HSE06+rVV10 on r2SCAN+rVV10 geometries gives Ta single atom on defective free-standing 1H-MoSe2 monolayer with a four-atom vacancy (1 Mo + 3 neighbouring Se) cut from the upper side (remark: not checked against measurements; leaving the opening costs more) a barrier to pass through the sheet from its deepest site of 1.21 eV.